First-principles data

Q: What does PBE give for CdSbS2Br in C2/m, no. 12?
A: The theoretical electronic band gap is 1.54 eV.

Task: estimate the r2SCAN+U result for VMoO5 in P4/n, no. 85.
Answer: magnetic moment 0.00 Bohr magnetons per atom

Task: estimate the PBE result for CaLa2GeO6 in P21/c.
Answer: theoretical Eg (direct) 4.34 eV

Task: estimate the r2SCAN+U result for U2O5 in Cmcm.
Answer: elastic shear modulus 56.5 GPa and E 153 GPa

Task: estimate the r2SCAN+rVV10 result for AgTaCl7 in P21/m, no. 11 (remark: the magnetic order is undecided).
Answer: largest local moment 0.38 μ_B, μ0M 0.05 T and energy gain of the FM state over the most stable alternative spin configuration 0.0 meV per magnetic atom

Task: estimate the PBE result for EuPd3Si2 in P6/mmm, no. 191.
Answer: atomic volume 17.8 Å^3/atom

Task: estimate the HSEsol result for chalcopyrite AgInSe2.
Answer: magnetic moment 0.00 Bohr magnetons per atom

Task: estimate the r2SCAN+U result for CdNiCo3O8 in R-3m, no. 166.
Answer: volume increase of the Li-filled structure relative to the unfilled host -4.1 %, mean lithium intercalation potential 4.16 V, average Li binding energy at interstitial sites 4.16 eV atom⁻¹, lithium atoms accommodated per host formula unit 1 and decomposition energy after filling with lithium (negative if stable) 64 meV/atom